Q: What does r2SCAN on HSE06 geometries give for Ca substituting for Ga adjacent to As substituting for N in GaN (gallium mononitride) (charge +2, spin 1/2, about C1 symmetry, nucleus: Ga with 3 N at 1.91 to 1.93 Å and 1 As at 2.36 Å, 2.36 Å from the atom with the most spin)?
A: The CQ(⁶⁹Ga) is 23.9 MHz and the Voronoi spin population of the atom is 0.028 electrons.

Q: What does DFT-r2SCAN give for a Ga atom (neighbours O at 1.81, 1.82, 1.89 and 1.95 Å; nearest metal In at 3.16 Å; 2.56 Å from the defect) at interstitial H (charge +1; as a hydroxyl; nearest metals Ga at 2.4 Å, Ga at 2.5 Å, Ga at 2.6 Å, In at 2.8 Å and Ga at 2.8 Å) in amorphous In-Ga oxide (In:Ga = 1:5) (remark: not checked against measurements; a learned potential made the glass; without the cell's charged background, about 0.2 eV higher per unit of positive charge; with the core hole its sign may differ)?
A: The initial-state Ga 1s binding energy relative to the average for gallium in the defect-free film is 0.36 eV and the initial-state gallium 1s core-electron binding energy minus that of the same atom without the defect is 0.59 eV.

Q: What does rev-vdW-DF2 give for AlH3(N(CH3)3) adsorbed on Al-terminated γ-TiAl(110) precovered with 17.5 Al per nm² (1.37 nm² cell) (remark: this method missed its lab check on clean surfaces)?
A: The energy of adsorption (negative = exothermic) is -1.32 eV and the change in adsorbate binding energy from the clean surface (positive = weakened, negative = strengthened) is 0.58 eV.

Q: What does LAK on r2SCAN geometries give for a Ga atom (bonded to 4 O at 1.81 to 1.92 Å) in amorphous indium gallium zinc oxide with an atomic ratio of In:Ga:Zn = 1:3:6 (pristine structure from quench run 5) (remark: such values missed their lab check; a learned potential made the glass)?
A: The ⁷¹Ga quadrupole coupling C_Q (eQV_zz/h) is -19.5 MHz.

Task: estimate the PBEsol + dilute-defect thermodynamics result for tetragonal MoSi2 (moly disilicide) in I4/mmm, #139 (Si-rich by 0.2 at.%) (remark: the same calculation in r2SCAN missed its lab check on diffusion in compounds; may not be converged with the cell's size).
Answer: apparent activation energy for diffusion parallel to c by the Si vacancy mechanism at 300 °C, formation and migration energies combined 4.73 eV

Task: estimate the PBE0-D3(BJ) on r2SCAN+rVV10 geometries result for the reaction P-O + CH3OH → P-OCH3 + H-O of one molecule with one P-O bond in phosphosilicate glass (PSG) with P:Si = 1:8 (Si32P4O74 model) (for cleavage of one typical 1.56 Å bond between the P under attack (bound to 4 O) and the departing O (bound to 1 P and 1 Si, bond angle 144°)) (remark: the glass is a bond-switching model; the highest of 2 saddles; the H passes by way of another atom; a higher saddle may lie on the way).
Answer: calculated transition-state band gap at Γ 7.27 eV

Q: What does DFT-r2SCAN give for the bcc Mo Σ3(110) twist GB with Mn solute (substitutional at Mo site, 2.37 solute atoms/nm²)?
A: The min. Mn-Mo interatomic distance, d_min is 2.68 angstrom, the Q_Bader of solute Mn is 0.21 e and the solute-induced expansion normal to the boundary (relative to the clean boundary) is -0.04 angstrom.

Q: What does r2SCAN on HSE06 geometries give for Ga substituting for Hf adjacent to Al substituting for Zr in HfZrO4 (hafnium zirconate) in Pc, #7 (polar orthorhombic phase, Hf and Zr in alternate (001) planes, charge -1, spin 1/2, about C1 symmetry, nucleus: O with 2 Zr at 2.01 to 2.24 Å and 1 Hf at 2.13 Å, 2.63 Å from the atom with the most spin) (remark: this charge is never the stable one)?
A: The oxygen-17 quadrupole coupling constant (QCC) is 1.58 MHz and the Voronoi spin population of the atom is 0.071 electrons.